Computed values

Within r2SCAN+rVV10, one H2O molecule in amorphous-phase GeSe2 (energetically preferred site in one glass model, centered 3.08 Å from the nearest atom of the unperturbed network, closest approach H–Se at 2.54 Å, guest at rest) (remark: a learned potential made the glass) is found to have a harmonic vibrational frequency of the guest's 7th highest mode with the glass atoms frozen of 150 cm⁻¹, a harmonic vibrational frequency of the guest's 8th highest mode with the glass atoms frozen of 140 cm⁻¹ and a harmonic vibrational frequency of the guest's 9th highest mode with the glass atoms frozen of 80 cm⁻¹.